| Compound | Case | Theory | Remark | ΔE$_{rxn}$ (electronic) [eV] | Reaction free energy at 200 °C with each gas at 1 bar [eV] | Reaction free energy at 300 °C with each gas at 1 bar [eV] | Reaction free energy at 400 °C with each gas at 1 bar [eV] |
|---|---|---|---|---|---|---|---|
| reaction 2 MoOCl4(g) + 3/2 Si2H6(g) → Mo(s) + MoO2Cl2(g) + 3 SiCl2(g) + 9/2 H2(g) | - | r2SCAN+rVV10//rev-vdW-DF2 | this method missed its lab check, putting depositions too far uphill | 1.13 | -2.35 | -3.01 | -3.66 |
| reaction Ru(C6H6)(chd)(g) + 2 H2(g) → Ru(s) + C6H6(g) + 3 C2H4(g) | chd: 1,3-cyclohexadiene | rev-vdW-DF2 | this method missed its lab check, putting depositions too far uphill | -0.34 | -1.34 | -1.59 | -1.83 |